Calculated properties

According to rev-vdW-DF2, an ordered monolayer of the aminosilane C22H49NSi (O-H* + R-SiMe2(NMe2) → O-SiMe2R* + HNMe2, R = octadecyl) on hydroxylated rutile SnO2(110), with 4.7 terminal OH and 4.7 bridging OH per nm² (2.33 × 10¹⁴ molecules/cm², 1 per cell) (remark: this kind of calculation missed its lab check; sensitive to the slab's thickness) has an adlayer thickness from the outermost atom of the uncoated surface to that of the adsorbates, disregarding hydrogen of 11.9 Å.